* Al3BNP3 (Cm), (010) surface, 3.5 Å film: PBEsol computed direct gap Eg,dir 2.270 eV
* TlI3 (Pnma), (001) surface, 19.1 Å film: HSE12 computed direct gap Eg,dir 2.991 eV
* RbHgTlCl6 (P312), (11-20)-oriented surface, d_slab = 10.2 Å: HSE06 computed direct gap Eg,dir 3.424 eV
* Sr2Sb2Te (I4/mmm), (101)-oriented surface, d_slab = 12.5 Å: HISS computed direct gap Eg,dir 0.504 eV